Simulation summary

We ran RPBE//rev-vdW-DF2 on the IrO(hfac) species adsorbed on a (111)-oriented iridium surface (hfac: hexafluoroacetylacetonate) (remark: the same calculation in rev-vdW-DF2 missed its lab check) and found that its formation energy (against Ir(s), H2O(g), CH4(g), HF(g) and H2(g)) is 14.34 eV.
We ran HISS on fluorine substituting for oxygen in amorphous indium gallium oxide with In:Ga = 3:1 (at an O site originally bonded to Ga at 1.95 Å, In at 2.14 Å, In at 2.26 Å, In at 2.45 Å, Fermi level at the conduction band minimum, against ½F2 and ½O2) (remark: a learned potential made the glass; not checked against measurements; one site in one model) and found that its formation energy (charge +1) is -0.74 eV.
We ran optB88-vdW//rev-vdW-DF2 on SiH(CH3)2 adsorbed on Ni(111) (remark: the same calculation in rev-vdW-DF2 missed its lab check) and found that its formation energy (against CH4(g), SiH4(g) and H2(g)) is -1.01 eV.
When adsorbed CH3CH2C on Si-terminated C54-TiSi2(111) is calculated with rev-vdW-DF2 (remark: this method missed its lab check), the formation energy (against CH4(g) and H2(g)) is 2.36 eV.
We ran rev-vdW-DF2 on adsorbed CF2 on Rh(211) (remark: this method missed its lab check) and found that its formation energy (against HF(g), CH4(g) and H2(g)) is 1.57 eV.
We ran RPBE//rev-vdW-DF2 on adsorbed CHNH2 on W(110) (remark: the same calculation in rev-vdW-DF2 missed its lab check) and found that its formation energy (against CH4(g), NH3(g) and H2(g)) is 0.92 eV.
When atomic Al adsorbed on Ru(0001) is calculated with rev-vdW-DF2 (remark: this method missed its lab check), the formation energy (against Al(s)) is -0.83 eV.
When adsorbed N(CH3)2 on Al/Sc-terminated Al3Sc(111) is calculated with rev-vdW-DF2 (remark: this method missed its lab check), the formation energy (against CH4(g), NH3(g) and H2(g)) is 1.10 eV.
We ran RPBE//rev-vdW-DF2 on adsorbed SiN(CH3)2 on Mo(111) (remark: the same calculation in rev-vdW-DF2 missed its lab check) and found that its formation energy (against CH4(g), NH3(g), SiH4(g) and H2(g)) is 0.34 eV.
When atomic Zr adsorbed on Si-terminated ZrSi2(021) (axes c < a < b) is calculated with r2SCAN+rVV10//rev-vdW-DF2 (remark: the same calculation in rev-vdW-DF2 missed its lab check), the formation energy (against Zr(s)) is -0.54 eV.
When adsorbed BH on Co(0001) is calculated with optB88-vdW//rev-vdW-DF2 (remark: the same calculation in rev-vdW-DF2 missed its lab check), the formation energy (against BH3(g) and H2(g)) is -1.16 eV.
When the N_O defect in amorphous InGaZnO4 with a low mass density of 5.53 g cm⁻³ (mean over sites, Fermi level at the conduction band minimum, against ½N2 and ½O2) is calculated with HISS (remark: a learned potential made the glass; not checked against measurements, and a related check on crystals missed; a single hole may be bound too weakly), the formation energy (charge 0) is 4.78 eV.
We ran RPBE//rev-vdW-DF2 on CH3N(ads) on HfSi(210) (Si-term., b < c < a) (remark: the same calculation in rev-vdW-DF2 missed its lab check) and found that its formation energy (against CH4(g), NH3(g) and H2(g)) is 0.58 eV.
When SiH2I* on Si-terminated CoSi2(111) precovered with 16.1 Si*/nm² (1.12 nm² cell) is calculated with rev-vdW-DF2 (remark: this method missed its lab check on clean surfaces), the formation energy (against SiH4(g), HI(g) and H2(g)) is -1.51 eV and the change in adsorption energy from the clean surface (positive if weaker) is 0.29 eV.
When a substitutional fluorine impurity (F_O) in amorphous In-Ga-Zn-O of composition In:Ga:Zn = 3:1:2 (at an O site originally bonded to In at 2.10 Å, In at 2.18 Å, In at 2.21 Å, In at 2.27 Å, Fermi level at the conduction band minimum, against ½F2 and ½O2) is calculated with HSE06 (relaxed in HSE06) (remark: a learned potential made the glass; not checked against measurements; one site in one model), the formation energy (charge +1) is -1.20 eV.
We ran r2SCAN+rVV10//rev-vdW-DF2 on MoCp2 adsorbed on Mo/Si-terminated tetragonal MoSi2(110) (remark: the same calculation in rev-vdW-DF2 missed its lab check) and found that its formation energy (against Mo(s), CH4(g) and H2(g)) is 11.15 eV.
We ran HISS on interstitial O in amorphous In-Ga-Zn oxide (In:Ga:Zn = 3:2:1) (at a site where it rests at charge 0 as a peroxide ion, with O bonded to Ga at 1.97 Å, Ga at 2.02 Å, Zn at 2.15 Å, and O bonded to In at 2.18 Å, Zn at 2.24 Å, Fermi level at the conduction band minimum, against ½O2) (remark: a learned potential made the glass; not checked against measurements, and a related check on crystals missed; one site in one model) and found that its formation energy (charge 0) is 0.85 eV and its formation energy (charge -2) is -1.65 eV.
When TaBr2 surface species on an Al3Ta(110) slab with aluminum termination is calculated with optB88-vdW//rev-vdW-DF2 (remark: the same calculation in rev-vdW-DF2 missed its lab check), the formation energy (against Ta(s), HBr(g) and H2(g)) is -2.59 eV.
We ran optB88-vdW//rev-vdW-DF2 on cyclo[C(CCH3)CCCHCH] adsorbed on Ni/Si-terminated NiSi(111) (remark: the same calculation in rev-vdW-DF2 missed its lab check) and found that its formation energy (against CH4(g) and H2(g)) is 7.10 eV.
When a substitutional nitrogen impurity (N_O) in amorphous In-Ga-Zn-O of composition In:Ga:Zn = 2:2:1 (mean over 4 sites with 1 In + 2 Ga around the defect's anion, Fermi level at the conduction band minimum, against ½N2 and ½O2) is calculated with HSE06 hybrid DFT (remark: a learned potential made the glass; not checked against measurements, and a related check on crystals missed; a single hole may be bound too weakly), the formation energy (charge 0) is 4.71 eV.
We ran RPBE//rev-vdW-DF2 on SiI2N(CH3)2 surface species on a TaSi2(10-12) slab with silicon termination (remark: the same calculation in rev-vdW-DF2 missed its lab check) and found that its formation energy (against CH4(g), NH3(g), SiH4(g), HI(g) and H2(g)) is 0.37 eV.
We ran RPBE//rev-vdW-DF2 on IrCp(CO) adsorbed on Si-terminated IrSi(011) (axes b < a < c) (remark: the same calculation in rev-vdW-DF2 missed its lab check; some starts fell apart, so it may be short-lived) and found that its formation energy (against Ir(s), CH4(g), H2O(g) and H2(g)) is 8.45 eV.
When Ta(HCl)(NH2)Cl3(ads) on nitrogen-terminated ε-TaN(10-11) is calculated with RPBE//rev-vdW-DF2 (remark: the same calculation in rev-vdW-DF2 missed its lab check), the formation energy (against Ta(s), HCl(g), NH3(g) and H2(g)) is -5.22 eV.
When CH3NC(CH3)N adsorbed at the Ru/Si-terminated (110) face of CsCl-type RuSi is calculated with rev-vdW-DF2 (remark: this method missed its lab check), the formation energy (against CH4(g), NH3(g) and H2(g)) is 3.03 eV.